Computed values

Task: estimate the DFT (r2SCAN) result for a neutral Te vacancy (site 1 of 4) in a sheet of ReTe2 (36-atom cell) (remark: doubtful).
Answer: IP 4.5 eV

Task: estimate the hybrid DFT (HSE06) result for CuAgF₃(001) (#62) (5.5 Å film) (remark: doubtful).
Answer: maximum site-projected spin moment 0.823 Bohr magnetons

Q: What does r2SCAN+rVV10 give for the (001) surface of Ti5MnPt6 (Immm) (5.9 Å film) (remark: doubtful: it includes the strain energy of another functional's geometry)?
A: The surface energy γ is 2.6 J/m2.

Task: estimate the DFT-PBEsol result for Ti_Sc in Sc₃C₂ (#167) (1 in 18).
Answer: substitutional energy -0.1 eV

Task: estimate the DFT (r2SCAN) result for Fr2MoOCl5 (I4mm).
Answer: lattice parameter along the a axis 7.353 Å and unit-cell parameter c 10.59 Å

Q: What does PBEsol+DMFT give for AgV₄S₈(001) (#119) (4.8 Å film)?
A: The largest long-lived d-shell local moment in the paramagnetic state is 1.100 Bohr magnetons, the max. instantaneous d moment is 2.005 Bohr magnetons and the mass enhancement factor is 2.201.

Task: estimate the rev-vdW-DF2 result for As_S in ordered GaTe₀.₂₅Se₀.₅S₀.₂₅ (#156) (1 in 4) (remark: doubtful).
Answer: calculated widest band gap in the vicinity of the Fermi level 0.363 eV

Task: estimate the DFT (r2SCAN) result for Ag_Cu in Cu₃LaO₄ (#223) (1 in 12).
Answer: lattice parameter along the a axis 5.771 Å, ⟨d_NN⟩ (dopant site, 4-fold coordination) 2.317 Å and relative change in mean atomic volume 1.498 %